| compound | space group | theory | result |
|---|---|---|---|
| ZnMnF6 | R-3 | r2SCAN+rVV10 | max. atomic spin moment m$_{s}$ 2.574 μB |
| MgIrNi2C | P4/mmm | DFT-PBEsol | average volume per atom 11.7 Å^3/atom |
| tetragonal Mg$_{3}$ZnO$_{4}$ | I$\bar{4}$2m, no. 121 | WC | calculated band-gap energy 2.73 eV |
| rhombohedral GaPTe$_{2}$ | R$\bar{3}$m, no. 166 | DFT-PBEsol | C$_{13}$ 40.50 GPa; C$_{33}$ 74.36 GPa; C$_{44}$ 56.08 GPa; ν$_{VRH}$ 0.232; longitudinal wave speed c$_{L}$ in a polycrystal 3.963 km s⁻¹; speed of sound (shear waves, polycrystal) 2.341 km s⁻¹ |